Calculated properties

fcc Cu Σ7(321)[1̄11] symmetric tilt GB with Ru solute, dopant on Cu site, 4.18 dopant atoms/nm² by LDA + Landauer transport (remark: the same calculation in r2SCAN missed its lab check on pure metals' clean boundaries; what a magnetic solute adds depends strongly on the functional; the functionals differ on the solute's moment; may not be converged; its magnetic state is unsure) => AR_↑ 1.49 fΩ m², specific resistance for spin-down electrons 1.49 fΩ m²
Σ5 (210)[001] symmetric tilt GB in CsCl-type NiAl with Co on Ni sites, GB solute coverage = 2.73 atoms nm⁻² by PBEsol + Landauer transport (remark: the same calculation in r2SCAN missed its lab check on pure metals' clean boundaries; the solute hardly binds there; the solute's site lies off the boundary plane; what a magnetic solute adds depends strongly on the functional; the functionals differ on the solute's moment; may not be converged; its magnetic state is unsure) => AR_↑ 1.83 fΩ m², specific resistance for spin-down electrons 1.83 fΩ m²